DFT results

formula	system	theory	remark	q(EF = E_VBM), 4H-SiC [e]	thermodynamically stable charge state with the Fermi level at the 4H-SiC CBM [e]
Si vacancy (V_Si) near the interface of SiO2 with the polar basal faces of 4H-SiC	3.2 Å into the 4H-SiC from interface 1, the Si face, (0001), of 4H-SiC against SiO2	DFT-r2SCAN	one site in one model; shallow levels aren't counted; the defect moves or rebonds away from this site	2	-3
near-interface oxygen vacancy at Al2O3/4H-SiC(0001)	5.3 Å into the amorphous Al2O3 from interface 2, the C face, (000-1), of 4H-SiC against Al2O3, at a site bonded to 3 Al	DFT-HSE06	one site in one model; shallow levels aren't counted; a lower structure may be missing	2	0.00